First-principles data

LDA+U gives CuAlSO (space group P2/m) (remark: doubtful: it includes the strain energy of another functional's geometry) an energy of mixing from CuAlO2 and CuAlS2 in the R-3m structure of 202.8 meV/atom.